crystal	symmetry	case	theory	remark	result
monoclinic ReAu3Cu	C2/c, No. 15	-	r²SCAN	doubtful	volume 16.1 Å³/atom
cubic CdHg3S4	P-43m, No. 215	biaxially strained by +1.5% in the (110) plane	GGA-PBEsol	-	volume 25.7 Å³/atom
triclinic Cs2H2SSe	P-1, No. 2	P-1 configuration, 100% heteroatomic pairs	PET-OMAD-S (machine-learned potential)	-	bulk modulus B_0 11 GPa
monoclinic In3Ga5P7Sb	Pm, No. 6	-	PET-OMat-S (machine-learned potential)	-	elastic Debye temperature θ_D 315.9 K
Na3CrCl6	P-31c	-	PBE0	-	net spin moment 0.30 Bohr magnetons per atom
tetragonal V5Ru4Pt	P4/mmm, No. 123	in the V5Ru4Co lattice	BLYP	-	average DOS within approximately ±0.2 eV of the Fermi level 1.606 states/eV per atom; degree of spin polarisation around E_F 25.53 %; maximum local spin moment 0.732 μ_B
orthorhombic Mn5Zn	Cmmm, No. 65	in the Mn5Al lattice	PBEsol+DMFT	-	largest local d moment surviving at long times in the paramagnet 2.611 μ_B; maximum equal-time d-shell moment 3.031 μ_B
orthorhombic LaPdAl	Pnma, No. 62	-	GGA-PBEsol	without LO-TO splitting	highest Γ-point phonon frequency 266 cm-1